We ran rev-vdW-DF2 on the reaction Ru(EtCp)2* → Ru(EtCp)* + (EtCp)* on Al/Ru-terminated RuAl(110) (remark: the saddle is mainly another motion than the bond's breaking) and found that its TS Ru···C distance (bond cleavage) is 2.25 Å, its imaginary frequency of the transition state (magnitude, rigid slab) is 43 cm-1, its net Bader charge of the adsorbate at the transition state is -0.23 e and its E_ZPE(TS) − E_ZPE(IS) is -0.12 eV.
We ran harmonic transition-state theory on rev-vdW-DF2 on the elementary step SiH3CH3* → CH3* + SiH3* over the Co/Si termination of CoSi(100) after deposition of 20.5 Co atoms per nm² (lateral cell area: 1.17 nm²) (remark: this method missed its lab check on clean surfaces' barriers; an adsorbed state may be short-lived; the path may rise further; only an estimate, as no saddle converged; further bonds break past the saddle) and found that its log10 of the site-normalized backward rate constant in s⁻¹ at unit coverages, 300 °C is 6.0.
When the F_{C}-C_{Si} associate in 4H-SiC [P6_3mc] (4H polytype, charge 0, spin 1/2, on the hexagonal site of Si and the quasi-cubic site of C, about Cs symmetry, nucleus: Si with 4 C at 1.88 to 1.91 Å, 2.8 Å from the atom with the most spin, mean of 2 alike) is calculated with PBEsol on HSE06 geometries (remark: the isotropic part lacks core polarization), the ²⁹Si isotropic hf coupling (A_xx + A_yy + A_zz)/3 is -20.6 MHz and the b(²⁹Si) (A∥ = a + 2b) is -1.65 MHz.
When the Vac_{Al}-O_{i} associate in Al3Nb [I4/mmm] (D022-type structure, Al vacancy at 4d) is calculated with RPBE (remark: not checked against measurements), the defect formation energy relative to the lowest-energy O site at the Al-rich limit where a native defect becomes spontaneous is 3.49 eV, the defect formation energy relative to the lowest-energy O site at the Nb-rich limit where a native defect becomes spontaneous is 0.69 eV and the ΔE_f relative to the most stable O site (midpoint chemical potentials) is 1.58 eV.
When a suspended 0.82 nm diameter [001]-oriented nanowire of TiSi [Pnma] (18-atom Ti9Si9 repeat unit, axial transport at 300 K) is calculated with RPBE on rescaled r2SCAN geometries (remark: not checked against measurements; very sensitive to the Fermi level), the relative conductivity σ/σ_bulk (constant-τ approximation, same τ for both) is 0.681.
When the Vac_{O}-La_{Zr} associate in monoclinic ZrO2 (charge 0, spin 1/2, on the O site with 3 Zr at a mean 2.09 Å, about C1 symmetry, nucleus: Zr with 6 O at 2.07 to 2.17 Å, 3.6 Å from the atom with the most spin) is calculated with DD-PBE0 on HSE06 geometries (remark: hardly checked against measurements for such a metal; the orbital term is left out, and may be large; the isotropic part lacks core polarization), the b(⁹¹Zr) (axial hf coupling, A∥ = a + 2b) is -13.0 MHz.
We ran RPBE-D3//r2SCAN+rVV10 on hexafluoroacetylacetone (enol) adsorbed on α-cristobalite SiO2(101) with 4.9 F per nm² (coverage 0.61 × 10¹⁴ cm⁻², molecular state) (remark: not checked against measurements) and found that its E_slab+ads − E_slab − E_ads,free is -0.38 eV.
When an ordered monolayer of the carboxylic acid C13H26O2 (R-COOH → RCOO* + ½ H2, R = dodecyl) on bare β-Mo2N(001) is calculated with rev-vdW-DF2 (remark: this kind of calculation missed its lab check; r2SCAN+rVV10's magnetism here may be an artefact), the grafting density that minimizes the energy per molecule (candidates 3.69 and 5.54) is 5.54 molecules/nm².
We ran r2SCAN+rVV10 on a single layer of NbOI2-type NbOI2 (at -2% strain along the halogen-bridged axis with the other axis held, in a form with no polar shift, on the polar form's lattice) (remark: not checked against measurements) and found that its relative energy vs. the polar state is 22.11 meV per 8-atom cell.
When the band of the rock of CH3 bonded to Al and Mo (the higher in wavenumber of 2 such; one mode per cell) at the reacting site after the step AlMe3 → AlMe2* + Me* on Mo(110) with no preadsorbed species (A_cell = 1.1 nm²) is calculated with r2SCAN+rVV10 (remark: such values missed their lab check in r2SCAN+rVV10; the product may have lower forms), the harmonic frequency is 638 cm-1 and the harmonic frequency with H replaced by D is 486 cm-1.
When substitutionally Ti-doped Zn2SnO4 (P4122) (6.25% of Zn sites, 1.5×10²¹ cm⁻³) (dopants: neutral and periodic, site neighbors: 6 O, lattice: undoped r2SCAN, site symmetry: 2, SOC: off) is calculated with TASK on r2SCAN geometries (remark: the same calculation in HSE06 missed its lab check; the Fermi level is uncertain), the height of the Fermi level above the valence band top is 4.191 eV and the optical band gap widening is 1.296 eV.
When InGaZnO4 (R3m) with As on 11.1% of the Zn sites (1.4×10²¹ cm⁻³) (crystal with Ga and Zn in separate layers, periodic array of neutral dopants, at the undoped r2SCAN lattice, site symmetry 1, no spin-orbit coupling) is calculated with r²SCAN (remark: not checked against measurements; another form is close in energy, and other methods may prefer it), the rigid-band Fermi level above the CBM of the pristine host at the same electron density is 1.338 eV and the rigid-band density of states at the Fermi level of the undoped host at the same electron concentration is 2.1e+21 per eV per cm³.